With r²SCAN on r²SCAN+rVV10 geometries, we obtain for a free-standing Hf0.5Zr0.5O2 slab (parent phase: polar orthorhombic Pca21, orientation: (100), cation layers: 6) (polar axis c, Hf and Zr in alternate planes, 1×2 cell, bare, doped with 1 Ce for Hf per 51 Å² cell, dopants in the middle layers) (remark: not checked against measurements) a solution energy (taking up fluorite CeO2 and giving off monoclinic HfO2) of 0.624 eV per Ce.